Simulation summary

When rutile TiO2 with 1 Al for Ti and 1 F for O in 8 formula units (lowest arrangement found, (110) film at 0% biaxial strain, space group Cm) is calculated with r2SCAN+rVV10 (remark: not checked against measurements), the share of O in the valence band edge is 0.96, the share of Ti in the conduction band edge is 0.93 and the share of O in the conduction band edge is 0.06. When anatase-type TiO2 with 4 substitutional Ta and 1 vacancy, all on the Ti sublattice, per 16-formula-unit cell (lowest-energy arrangement identified, zero stress, space group P-4m2) is calculated with r2SCAN+rVV10 (remark: not checked against measurements), the share of O in the valence band edge is 0.98, the share of Ti in the conduction band edge is 0.86 and the share of Ta in the conduction band edge is 0.11.